Computed values

* K2NiF4-type K₂ZnF₄: r2SCAN+D3(BJ) calculated energy gap 5.12 eV
* γ-TiAl [P4/mmm], Mo substituting for Al, 1 in 16: PBEsol substitutional energy 0.62 eV
* HfNiGe [Pnma, orthorhombic]: PET-OMat-S (machine-learned potential) ΔH_f -0.72 eV/atom
* BaSrGe₃(100) surface [Cmcm, orthorhombic], 9.7-Å-thick slab: r²SCAN surface formation energy 0.83 J m-2
* Ti₂PdNi₂ [P4/mbm, tetragonal]: EAM (force field) cell volume per atom 14.9 A^3/atom
* ZrRhAu [I4mm, tetragonal], Cu_Rh center, 1-in-9 replacement: PBEsol substitutional energy 0.23 eV
* ScTiIr [P31m], neutral Ir vacancy (9-fold site), 27-atom cell: rev-vdW-DF2 DOS within ~0.4 eV of E_F 1.119 states/eV per atom
* SrBi2O6 [P63/mcm], (10-11) surface, 6.6 Å film: EV93 ionization energy 6.26 eV
* Ni₆AlTe₂ [Cm, monoclinic], V_Te⁰ center (8-fold site), simulation box of 36 atoms: PBEsol DOS within ~0.4 eV of E_F 0.883 states/eV per atom
* Rh₃In(100) surface [I4/mmm, tetragonal], 7.9-Å-thick slab: r2SCAN+SOC surface formation energy 1.97 J m-2
* PtAgF₄ [Fmmm, orthorhombic], Co_Pt center, 1-in-4 replacement: PBEsol a 8.009 Å, cell length b 7.950 Å, unit-cell edge length c 10.44 Å, mean dopant–neighbour distance over the 4 closest atoms 1.769 Å, relative change in mean atomic volume -1.481 %
* Zr₂VNi₃ [R3̄m, rhombohedral], Zr_V⁰ center, 24-atom host supercell, chemical potentials taken from the elemental phases: PBEsol formation energy E_f 0.48 eV
* MoAl(001) surface [Fd3̄m, cubic], 4.6-Å-thick slab: r2SCAN+SOC (remark: doubtful: it includes the strain energy of another functional's geometry) surface formation energy 2.54 J m-2
* TiTaN [P3m1, trigonal], Zr_Ti center, doped with 25% zirconium: SCAN DOS within ~0.4 eV of E_F 0.306 states/eV per atom
* V₂MnCo₉ [P4/mmm, tetragonal], Fe_Co center (site 1 of 4), doped with 11.1% iron: LDA (remark: doubtful: the run may have ended in a false, metastable or unconverged electronic or spin state) total spin moment m_s of the cell 0.003 Bohr magnetons, maximum spin magnetic moment on a single atom 0.004 Bohr magnetons
* ScNi8Au3 [R3m], neutral Ni vacancy (site 2 of 4), 36-atom cell: r²SCAN DOS within ~0.4 eV of E_F 1.085 states/eV per atom
* LiCN₄H₂O [P1̄, triclinic]: HSE06+D3 cell volume per atom 9.9 A^3/atom
* Hf₄BC₃ [Pm3̄m, cubic], N_B center, 1-in-4 replacement: PBEsol DOS within ~0.4 eV of E_F 0.215 states/eV per atom
* Hf₃Rh₂PdAl₃(101̄0) surface [P6̄2m, hexagonal], 12.3-Å-thick slab: r²SCAN work function Φ 4.07 eV
* Pd2CuIn [P4/mmm], neutral B interstitial, 32-atom cell: r²SCAN DOS within ~0.4 eV of E_F 0.290 states/eV per atom
* Rh₂CuAl₈ [C2/m, monoclinic]: PET-MAD-S 1.6 (machine-learned potential) bulk modulus B_0 115 GPa
* HfSnS₃Se [P1̄, triclinic], Br_Se center, 1-in-4 replacement: optB88-vdW calculated maximum gap around the Fermi energy 0.845 eV, calculated HOMO-LUMO energy gap ΔE_HL 0.000 eV
* InAl2As3 [Cmc21], neutral Al vacancy, 36-atom cell: r2SCAN+D3(BJ)-ATM (remark: doubtful: the moment doesn't fit the electron count, so bands are partly filled on this k-mesh) total spin moment m_s of the cell 1.222 Bohr magnetons, maximum spin magnetic moment on a single atom 0.341 Bohr magnetons
* Ti₃Te, (111)-cut slab, ca. 7 Å thick, outermost titanium exchanged for tin: HSE06 work function Φ 3.87 eV
* H₃Sn₂PCO₃Cl₂ [P1̄, triclinic], Ge_P center, 1-in-4 replacement: rVV10 total spin moment m_s of the cell 1 Bohr magnetons, maximum spin magnetic moment on a single atom 0.162 Bohr magnetons
* Ga3AlP3As [Pmm2], Se substituting for P (site 3 of 6), 1 in 12: HSE06 substitutional energy 1.06 eV
* RhAsS(001) surface [P2₁3, cubic], 11.5-Å-thick slab: PBEsol ionization energy 5.03 eV
* Sc₄PdNi₃ [R3̄m, rhombohedral]: r²SCAN a 4.507 Å, unit-cell edge length c 22.09 Å
* Ti₂Ta₂C₃(001) surface [C2/m, monoclinic], 5.2-Å-thick slab: r2SCAN+SOC DOS within ~0.2 eV of E_F 0.659 states/eV per atom
* ordered InSe₀.₇₅S₀.₂₅ [P3̄m1, trigonal], V_Se⁰ center (site 1 of 3), 48-atom host supercell, chemical potentials taken from the elemental phases: N12 (remark: doubtful: it includes the strain energy of another functional's geometry) formation energy E_f 2.13 eV
* ordered Sn₀.₅Ge₀.₂₅Si₀.₂₅ [Ama2, orthorhombic], Si_Ge⁰ center, simulation box of 32 atoms: r²SCAN DOS within ~0.4 eV of E_F 0.097 states/eV per atom
* Zr₄AsN₂S [P6̄m2, hexagonal]: r2SCAN+D3(BJ) ΔH_f -1.76 eV/atom